Calculated properties

When La2C2Te (P3121) is calculated with DFT (PBEsol), the E_f is -0.78 eV per atom. When H3SrTa (Pm-3m) is calculated with DFT (PBE), the total magnetic moment per atom is 0.00 μ_B/atom.